## hexagonal Sc₃Ru₃Ge₂Si (space group P6̄2m, #189), neutral vacancy on the Ru sublattice (V_Ru), supercell of 27 atoms
r2SCAN results
average outward displacement of the defect's nearest neighbors: -0.019 Å
largest host-atom relaxation distance: 0.126 Å

## LiTcF6 (space group Fm-3m), neutral Li vacancy, 32-atom cell
r2SCAN results
average outward displacement of the defect's nearest neighbors: 0.058 Å
largest host-atom relaxation distance: 0.058 Å

## Ag2ZnCl4 (space group I-4), neutral Ag-on-Zn antisite, 35-atom cell
r2SCAN results
average outward displacement of the defect's nearest neighbors: 0.143 Å
largest host-atom relaxation distance: 0.762 Å

## La6GeBi2Te3 (space group C2/m), neutral Ge-on-Te antisite (site 2 of 2), 36-atom cell
r2SCAN results
average outward displacement of the defect's nearest neighbors: -0.163 Å
largest host-atom relaxation distance: 0.215 Å

## tetragonal Ag₂CuSnTe₄ (space group I4̄2m, #121), neutral antisite Sn on the Cu sublattice (Sn_Cu), supercell of 32 atoms
r2SCAN results
average outward displacement of the defect's nearest neighbors: 0.253 Å
largest host-atom relaxation distance: 0.253 Å

## tetragonal MgIn₄Ga₄ (space group I4/mmm, #139), neutral antisite In on the Ga sublattice (In_Ga), supercell of 27 atoms
r2SCAN results
average outward displacement of the defect's nearest neighbors: 0.054 Å
largest host-atom relaxation distance: 0.644 Å

## rhombohedral Mg₂CdZn₄O₇ (space group R3m, #160), neutral antisite Mg on the Zn sublattice (Mg_Zn) (site 1 of 4), supercell of 42 atoms
HSE06 results
average outward displacement of the defect's nearest neighbors: -0.010 Å
largest host-atom relaxation distance: 0.013 Å

## tetragonal Mg₃VRh₄ (space group P4/mmm, #123), neutral vacancy on the Mg sublattice (v_Mg) (8-fold site), supercell of 32 atoms
r2SCAN results
average outward displacement of the defect's nearest neighbors: -0.118 Å
largest host-atom relaxation distance: 0.118 Å